First-principles data

binary-encounter-Bethe (BEB) theory on G0W0 levels//ωB97X-D3(BJ) predicts that gaseous SiH2(OEt)2 (name: diethoxysilane) (remark: this method missed its lab check) has a peak total electron-impact ionisation cross-section of 18.6 Å².

binary-encounter-Bethe (BEB) theory on Hartree-Fock orbitals with an ωB97M-V threshold predicts that gaseous SiH2(NCMe) (name: (acetonitrile)dihydridosilicon) (remark: this method missed its lab check) has a peak total electron-impact ionisation cross-section of 11.0 Å².

binary-encounter-Bethe (BEB) theory on Hartree-Fock orbitals with an ωB97M-V threshold predicts that gaseous InMeCl (name: chloro(methyl)indium) (remark: this method missed its lab check) has a peak total electron-impact ionisation cross-section of 10.4 Å².

binary-encounter-Bethe (BEB) theory on Hartree-Fock orbitals with an ωB97M-V threshold gives gaseous AlOI (name: iodooxoaluminium) (remark: this method missed its lab check) a peak total electron-impact ionisation cross-section of 9.37 Å².

binary-encounter-Bethe (BEB) theory on Hartree-Fock orbitals with an ωB97M-V threshold predicts that gaseous Ga(EtCp)Me2 (name: (ethylcyclopentadienyl)dimethylgallium) (remark: this method missed its lab check) has a peak total electron-impact ionisation cross-section of 25.0 Å².

binary-encounter-Bethe (BEB) theory on Hartree-Fock orbitals with an ωB97M-V threshold predicts that gaseous GeCl3(OiPr) (name: trichloro(isopropoxy)germane) (remark: this method missed its lab check) has a peak total electron-impact ionisation cross-section of 20.2 Å².

binary-encounter-Bethe (BEB) theory on Hartree-Fock orbitals with an ωB97M-V threshold gives gaseous CoCp(PMe3) (name: (cyclopentadienyl)(trimethylphosphine)cobalt) (remark: not checked against measurements) a peak total electron-impact ionisation cross-section of 26.3 Å² and an electron energy E$_{max}$ at peak ionization cross section of 78 eV.

binary-encounter-Bethe (BEB) theory on G0W0 levels//ωB97X-D3(BJ) predicts that gaseous IrCp(cod) (name: (1,5-cyclooctadiene)(cyclopentadienyl)iridium) (remark: not checked against measurements) has a peak total electron-impact ionisation cross-section of 43.2 Å² and an electron energy E$_{max}$ at peak ionization cross section of 69 eV.

binary-encounter-Bethe (BEB) theory on Hartree-Fock orbitals with an ωB97M-V threshold gives gaseous CrO2(NMe2)2 (name: bis(dimethylamido)dioxochromium) (remark: not checked against measurements; its ionization threshold is unsure) a peak total electron-impact ionisation cross-section of 20.0 Å² and an electron energy E$_{max}$ at peak ionization cross section of 86 eV.

binary-encounter-Bethe (BEB) theory on G0W0 levels//ωB97X-D3(BJ) gives gaseous Mo(NtBu)Br2 (name: dibromo(tert-butylimido)molybdenum) (remark: not checked against measurements) a peak total electron-impact ionisation cross-section of 27.3 Å² and an electron energy E$_{max}$ at peak ionization cross section of 68 eV.

binary-encounter-Bethe (BEB) theory on G0W0 levels//ωB97X-D3(BJ) gives gaseous Co(NH2) (name: amidocobalt) (remark: not checked against measurements; spin-contaminated) a peak total electron-impact ionisation cross-section of 7.79 Å² and an electron energy E$_{max}$ at peak ionization cross section of 90 eV.

binary-encounter-Bethe (BEB) theory on G0W0 levels//ωB97X-D3(BJ) gives gaseous Sc(OH)(OEt)2 (name: diethoxo(hydroxo)scandium) (remark: not checked against measurements) a peak total electron-impact ionisation cross-section of 21.7 Å² and an electron energy E$_{max}$ at peak ionization cross section of 80 eV.

binary-encounter-Bethe (BEB) theory on G0W0 levels//ωB97X-D3(BJ) gives gaseous PO2Cl (name: chlorodioxophosphorus) (remark: this method missed its lab check) a peak total electron-impact ionisation cross-section of 8.38 Å².

binary-encounter-Bethe (BEB) theory on G0W0 levels//ωB97X-D3(BJ) predicts that gaseous Bi(OtBu) (name: (tert-butoxo)bismuth) (remark: this method missed its lab check) has a peak total electron-impact ionisation cross-section of 18.7 Å².

binary-encounter-Bethe (BEB) theory on Hartree-Fock orbitals with an ωB97M-V threshold gives gaseous GeH2(SiH3) (name: dihydrido(silyl)germanium) (remark: this method missed its lab check) a peak total electron-impact ionisation cross-section of 9.08 Å².

binary-encounter-Bethe (BEB) theory on Hartree-Fock orbitals with an ωB97M-V threshold predicts that gaseous Cr(C2H4)(CO)5 (name: pentacarbonyl(ethylene)chromium) (remark: not checked against measurements; its ionization threshold is unsure) has a peak total electron-impact ionisation cross-section of 20.9 Å² and an electron energy E$_{max}$ at peak ionization cross section of 94 eV.

binary-encounter-Bethe (BEB) theory on G0W0 levels//ωB97X-D3(BJ) predicts that gaseous RuCl2(CO)4 (name: tetracarbonyldichlororuthenium) (remark: not checked against measurements) has a peak total electron-impact ionisation cross-section of 24.1 Å² and an electron energy E$_{max}$ at peak ionization cross section of 81 eV.

binary-encounter-Bethe (BEB) theory on G0W0 levels//ωB97X-D3(BJ) predicts that gaseous Ru(Me-amd)2(CO)2 (name: dicarbonylbis(N,N'-dimethylacetamidinato)ruthenium) (remark: not checked against measurements) has a peak total electron-impact ionisation cross-section of 45.6 Å² and an electron energy E$_{max}$ at peak ionization cross section of 76 eV.

binary-encounter-Bethe (BEB) theory on Hartree-Fock orbitals with an ωB97M-V threshold predicts that gaseous TeCl2 (name: tellurium dichloride) (remark: this method missed its lab check) has a peak total electron-impact ionisation cross-section of 11.0 Å².

binary-encounter-Bethe (BEB) theory on G0W0 levels//ωB97X-D3(BJ) gives gaseous CHF2O (name: difluoromethoxy radical) (remark: this method missed its lab check) a peak total electron-impact ionisation cross-section of 5.67 Å².

binary-encounter-Bethe (BEB) theory on G0W0 levels//ωB97X-D3(BJ) predicts that gaseous Ta(NtBu)H2 (name: (tert-butylimido)dihydridotantalum) (remark: not checked against measurements) has a peak total electron-impact ionisation cross-section of 20.8 Å² and an electron energy E$_{max}$ at peak ionization cross section of 68 eV.

binary-encounter-Bethe (BEB) theory on G0W0 levels//ωB97X-D3(BJ) gives gaseous SiF2(NHtBu) (name: (tert-butylamido)difluorosilicon) (remark: this method missed its lab check) a peak total electron-impact ionisation cross-section of 18.3 Å².

binary-encounter-Bethe (BEB) theory on Hartree-Fock orbitals with an ωB97M-V threshold gives gaseous IrCp(vtms) (name: (cyclopentadienyl)(vinyltrimethylsilane)iridium) (remark: not checked against measurements) a peak total electron-impact ionisation cross-section of 34.2 Å² and an electron energy E$_{max}$ at peak ionization cross section of 72 eV.

binary-encounter-Bethe (BEB) theory on G0W0 levels//ωB97X-D3(BJ) gives gaseous TaH2F2 (name: difluorodihydridotantalum) (remark: not checked against measurements) a peak total electron-impact ionisation cross-section of 7.97 Å² and an electron energy E$_{max}$ at peak ionization cross section of 86 eV.

binary-encounter-Bethe (BEB) theory on G0W0 levels//ωB97X-D3(BJ) predicts that gaseous Ge(NMe2)4 (name: tetrakis(dimethylamino)germane) (remark: this method missed its lab check) has a peak total electron-impact ionisation cross-section of 38.5 Å².

binary-encounter-Bethe (BEB) theory on Hartree-Fock orbitals with an ωB97M-V threshold predicts that gaseous GeH3(SH) (name: (sulfanyl)germane) (remark: this method missed its lab check) has a peak total electron-impact ionisation cross-section of 8.65 Å².

binary-encounter-Bethe (BEB) theory on Hartree-Fock orbitals with an ωB97M-V threshold gives gaseous SiMe2(SH) (name: dimethyl(sulfanyl)silicon) (remark: this method missed its lab check) a peak total electron-impact ionisation cross-section of 13.3 Å².

binary-encounter-Bethe (BEB) theory on Hartree-Fock orbitals with an ωB97M-V threshold predicts that gaseous AlMeBr (name: bromo(methyl)aluminium) (remark: this method missed its lab check) has a peak total electron-impact ionisation cross-section of 10.5 Å².

binary-encounter-Bethe (BEB) theory on G0W0 levels//ωB97X-D3(BJ) gives gaseous TiCl3(NHtBu) (name: (tert-butylamido)trichlorotitanium) (remark: not checked against measurements) a peak total electron-impact ionisation cross-section of 27.4 Å² and an electron energy E$_{max}$ at peak ionization cross section of 72 eV.

binary-encounter-Bethe (BEB) theory on G0W0 levels//ωB97X-D3(BJ) predicts that gaseous WO2H2 (name: dihydridodioxotungsten) (remark: not checked against measurements) has a peak total electron-impact ionisation cross-section of 8.29 Å² and an electron energy E$_{max}$ at peak ionization cross section of 86 eV.

binary-encounter-Bethe (BEB) theory on G0W0 levels//ωB97X-D3(BJ) gives gaseous Si(OtBu)2 (name: bis(tert-butoxo)silicon) (remark: this method missed its lab check) a peak total electron-impact ionisation cross-section of 29.8 Å².

binary-encounter-Bethe (BEB) theory on G0W0 levels//ωB97X-D3(BJ) predicts that gaseous SiCl2(SMe2) (name: dichloro(dimethyl sulfide)silicon) (remark: this method missed its lab check) has a peak total electron-impact ionisation cross-section of 21.0 Å².